rhombohedral La2CS (space group R-3m, no. 166); DFT (r2SCAN); ρλ along the worst axis: 417 ×10⁻¹⁶ Ω m²
tetragonal Nb5W4 (space group I4/mmm, no. 139); DFT (r2SCAN); ρλ along the worst axis: 9.57 ×10⁻¹⁶ Ω m²
monoclinic La3AcRu (space group C2/m, no. 12); DFT (r2SCAN); ρλ along the worst axis: 27.6 ×10⁻¹⁶ Ω m²
trigonal NbVCSe2 (space group P3m1, no. 156); r2SCAN+rVV10; ρλ along the worst axis: 418 ×10⁻¹⁶ Ω m²
tetragonal CaScHfPt2 (space group I-4m2, no. 119); DFT (r2SCAN); ρλ along the worst axis: 17.9 ×10⁻¹⁶ Ω m²
tetragonal BaAu2Ge2 (space group I4/mmm, no. 139); DFT (r2SCAN); ρλ along the worst axis: 25.5 ×10⁻¹⁶ Ω m²
HfTi3Rh6 (space group P21/m); DFT (r2SCAN); ρλ along the worst axis: 24.4 ×10⁻¹⁶ Ω m²
rhombohedral Y4AgAu2 (space group R-3m, no. 166); DFT (r2SCAN); ρλ along the worst axis: 27.2 ×10⁻¹⁶ Ω m²
hexagonal Ti10Si3Sb3 (space group P-62m, no. 189); DFT (r2SCAN); ρλ along the worst axis: 44.5 ×10⁻¹⁶ Ω m²
rhombohedral SrPd6Ga12 (space group R-3m, no. 166); DFT (r2SCAN); ρλ along the worst axis: 40.2 ×10⁻¹⁶ Ω m²
tetragonal Ag2Co2F7 (space group I4_1/amd, no. 141); r2SCAN+U; ρλ along the worst axis: 110 ×10⁻¹⁶ Ω m²
Ba4SbOTe (space group Cmcm); r2SCAN+rVV10; ρλ along the worst axis: 62.7 ×10⁻¹⁶ Ω m²